[a mean-field microkinetic model on RPBE//rev-vdW-DF2 (worse than guessing on published processes)] thermal ALD of Ir on Ir(111) from Ir(CH2CHCH2)(CO)3, then HCHO, doses: 10 Pa for 2 s then 100 Pa for 10 s, with 5 s purges (remark: this model missed its lab check; the model has no sink for the precursor's carbon, so any that stays limits growth; no growth of Ir, with solid C favoured; that may be false, as this functional puts deposition too far uphill): net Ir GPC at 100 °C = 0.00 atoms/nm²